Simulation summary

| Compound | Space group | Case | Theory | Conduction band minimum below the vacuum level [eV] |
|---|---|---|---|---|
| NiTaO4 | I41md | (110)-oriented surface, 9.3 Å slab | r²SCAN | 7.14 |